Crystal; Space group; Theory; Remark; Result
ordered Zr0.75Ti0.25Te2; R-3m, no. 166; r2SCAN+D3(BJ); doubtful; DOS within ~0.4 eV of E_F 0.293 states/eV per atom
GaAg2Pd; Fmmm, no. 69; DFT (r2SCAN); -; "DOS within ~0.4 eV of E_F 0.285 states/eV per atom; highest zone-center phonon frequency of the computed cell 215.4 cm⁻¹"